First-principles data

[r2SCAN+D3(BJ)] In4Ga2P5As (Cm), Ge substituting for P (site 2 of 5), 1 in 15: theoretical max. energy gap near EF = 0.881 eV, theoretical occupied-unoccupied gap = 0.000 eV
[r2SCAN+D3(BJ)-ATM] Zn₄CdMg₂O₇ (#160), neutral antisite magnesium on the zinc sublattice (site 1 of 4), simulation box of 42 atoms: theoretical max. energy gap near EF = 1.163 eV, theoretical occupied-unoccupied gap = 1.163 eV
[r2SCAN+D3(BJ)-ATM] CuBSSe (Cc), As substituting for S, 1 in 10: theoretical max. energy gap near EF = 1.514 eV, theoretical occupied-unoccupied gap = 0.000 eV
[HISS] ordered KTa₀.₇₅Nb₀.₂₅O₃ (#229), zirconium-on-tantalum substitution, 1 out of 6: theoretical max. energy gap near EF = 3.845 eV, theoretical occupied-unoccupied gap = 0.000 eV, maximum spin magnetic moment on a single atom = 0.082 Bohr magnetons
[HSE06 hybrid DFT] NiMgP₂O₇ (#5), neutral oxygen monovacancy (site 3 of 4), simulation box of 33 atoms (remark: doubtful): theoretical max. energy gap near EF = 3.717 eV
[HSE06 hybrid DFT] Sr₂ZnPBi (#2): theoretical max. energy gap near EF = 0.791 eV, theoretical occupied-unoccupied gap = 0.791 eV
[HSE06 hybrid DFT] ScYGe₂O₇ (#5): theoretical max. energy gap near EF = 6.020 eV, theoretical occupied-unoccupied gap = 6.020 eV
[HSE06 hybrid DFT] 3R-copper aluminum oxide, tin-on-aluminum substitution, 1 out of 13: theoretical max. energy gap near EF = 2.827 eV, theoretical occupied-unoccupied gap = 0.000 eV
[optB86b-vdW] InAl3B2P6 (P1), Sn substituting for In, 1 in 4: theoretical max. energy gap near EF = 0.683 eV, theoretical occupied-unoccupied gap = 0.000 eV
[r2SCAN+D4] Ba2SiS4 (P21/m), Ga substituting for Si, 1 in 4: theoretical max. energy gap near EF = 2.824 eV, theoretical occupied-unoccupied gap = 0.078 eV
[HSE06 hybrid DFT] thortveitite-type scandium pyrogermanate: theoretical max. energy gap near EF = 6.359 eV, theoretical occupied-unoccupied gap = 6.359 eV
[B1WC] Al₂B₂P₃Sb (#160), neutral phosphorus monovacancy (site 3 of 3), simulation box of 32 atoms (remark: doubtful): theoretical max. energy gap near EF = 0.753 eV, theoretical occupied-unoccupied gap = 0.753 eV